HISS + one-dimensional multiphonon theory with HSE06 coupling predicts that Au on In's site in bixbyite In2O3 [Ia-3] (on the In site with 6 O neighbours at a mean 2.19 Å, net spin 1 μB at charge +1 and 0 μB at charge 0, in a metastable form at charge +1) (remark: one charge is never the lowest (negative U); the host also self-traps holes; depends on where the coupling is taken; such values missed their lab check badly, and real capture can be far faster) has a σ_p (direct multiphonon, 300 K, q = 0) of 3.5e-16 cm².
LAK on r²SCAN geometries gives a Ga atom (bonded to 4 O; 3.22 Å from the defect) at interstitial H (charge -1; as H on metal; nearest metals Ga at 1.6 Å, Ga at 2.3 Å, Ga at 3.0 Å, Ga at 3.1 Å and Ga at 3.2 Å) in Ga2O3 in the amorphous state (remark: such values missed their lab check; a learned potential made the glass; usually not the lowest form at this charge) a quadrupole interaction constant C_Q of the ⁷¹Ga nucleus of -18.0 MHz.
HSE06 ΔSCF on r²SCAN+rVV10 geometries predicts that a C atom (in C10H14IrO4; bonded to O and 2 C; C-O 1.25 Å, C-C 1.42 to 1.52 Å; one of 2 alike) of the adsorbed product of the step O-H* + Ir(acac)3 → O-Ir(acac)2* + Hacac on hydroxylated α-Al2O3(0001), with 15.3 bridging OH per nm² (coverage 0.73 per nm²) (remark: not checked against measurements; the product may have lower forms) has a core-level C 1s binding-energy shift (relative to C bonded to O and 2 C in gaseous Ir(acac)3) of -1.35 eV.
r²SCAN with semicore states predicts that an O atom (bonded to 2 Ga and 2 Zn at 1.89 to 2.13 Å) in amorphous GaZnO_x (Ga/Zn = 1/1) (defect-free, quenched sample 6) (remark: such values missed their lab check; a learned potential made the glass) has a ¹⁷O C_Q of 2.61 MHz.